DFT results

La2FeReN5 in P4/mcc by r²SCAN → bulk modulus 221 GPa
NdTmS3 in P21/m by HSE (remark: 4f levels left out) → calculated energy gap 1.34 eV
AlTeBr in Pnma, no. 62 by HSE → calculated energy gap 3.69 eV
silver tetrachlorogallate (AgGaCl₄) in P-1, no. 2 by rev-vdW-DF2 → theoretical density 3.23 g/cm^3, energy above the convex hull of competing phases 24 meV per atom
Li₃H₅N₂ in C2, no. 5 by HSE → calculated energy gap 5.64 eV
Ag₂Cu₂Mg₃Ho in Pn-3m, no. 224, no spin by r²SCAN → cell volume per atom 18.3 Å3/atom
CsCl-type IrLu by GGA-PBE → E_form -0.89 eV per atom [lab value: formation enthalpy = -171 kJ/mol (298 K, high temperature calorimetry)]
K2Pt5Br12 in P-1 by HSE → calculated energy gap 2.23 eV
tau-AlNi₂₀B₁₄ by r²SCAN → calculated energy gap 0.00 eV
CuLuO₂ in P6₃/mmc, no. 194 by r²SCANh → net magnetic moment μ 0.00 Bohr magnetons per atom
IrCoYB₂ in F222, no. 22 by GGA-PBE → E_form -0.63 eV per atom
CrFeCu₂O₄ in P2/m, no. 10 by r²SCAN+U → E_form -1.50 eV per atom